DFT results

La5Ge3 (P63/mcm) / PBE / spin moment of La: 0.00 μB
dhcp La (P63/mmc) / HSE06 / spin moment of La: 0.00 μB
La5Si3 (I4/mcm) / RPBE / spin moment of La: 0.16 μB
C15 LaRu2 / rev-vdW-DF2 / spin moment of La: 0.00 μB / spin moment of Ru: 0.00 μB